Calculated properties

Q: What does PBE+D3(BJ) give for a 2D slab of Janus SnSSe (N = 4 layers)?
A: The cleavage energy is 0.37 J/m2.

Q: What does DFT (LDA) give for a sheet of CoCrS2Br2 (space group Pmm2) (2 layers)?
A: The cleavage energy is 0.24 J/m2.

Task: estimate the PBE+D3(BJ) result for a 2D slab of Cd₂AsBr (space group R3m, no. 160) (N = 4 layers).
Answer: cleavage energy 0.30 J/m2

Q: What does SevenNet-l3i5+D3(BJ) (machine-learned potential) give for a 2D slab of HfO₂ (space group P3̄m1, no. 164) (N = 2 layers)?
A: The cleavage energy is 0.38 J/m2.

Q: What does PBE+D3(BJ) give for a 2D slab of TaWS₄ (space group Cm, no. 8) (1 monolayer)?
A: The cleavage energy is 0.59 J/m2.

Q: What does PBE+D3(BJ) give for a 2D slab of gamma-InSe (space group R3m, no. 160) (1 monolayer)?
A: The cleavage energy is 0.30 J/m2.

Q: What does PBE+D3(BJ) give for a 2D slab of Sc₂Sb₂S₃Te₃ (space group Cm, no. 8) (1 monolayer)?
A: The cleavage energy is 0.36 J/m2.

Q: What does rVV10 give for a 2D slab of InGaNSb (space group Cm, no. 8) (1 monolayer) (remark: doubtful)?
A: The cleavage energy is 0.57 J/m2.

Q: What does PBE+D3(BJ) give for a 2D slab of ordered AlSe₀.₅S₀.₅ (space group R3m, no. 160) (N = 2 layers)?
A: The cleavage energy is 0.28 J/m2.

Task: estimate the PBE+D3(BJ) result for a sheet of 1T-NbS2 (space group P-3m1) (1 layer).
Answer: cleavage energy 0.60 J/m2

Task: estimate the PET-MAD-S 1.6+D3(BJ) (machine-learned potential) result for a 2D slab of BiSbTe₃ (space group R3m, no. 160) (N = 2 layers).
Answer: cleavage energy 0.35 J/m2

Task: estimate the DFT (LDA) result for a 2D slab of SnCuO₂ (space group P4mm, no. 99) (N = 4 layers) (remark: doubtful: it includes the strain energy of another functional's geometry).
Answer: cleavage energy 0.45 J/m2